crystal	symmetry	case	method	remark	top zone-centre optical mode [cm^-1]
In5GaP4Sb2	P3m1	-	DFT-PBEsol	without LO-TO splitting	335
KCl2	I4/mmm	keeping the RbCl2 lattice	DFT-PBEsol	without LO-TO splitting	380
Ga6AlAsSb6	Imm2	+1% uniaxial strain along [100], other dimensions held	PET-OMAD-S (machine-learned potential)	without LO-TO splitting	315
InAl5N6	R3	-	PET-OMAD-S (machine-learned potential)	without LO-TO splitting	734